Computed values

| compound | space group | case | theory | remark | surface formation energy [J m-2] |
|---|---|---|---|---|---|
| Cs2K2HgSb2 | R-3m, rhombohedral | (11-20) facet, 15.2 Å thick | TM | doubtful: it includes the strain energy of another functional's geometry | 0.23 |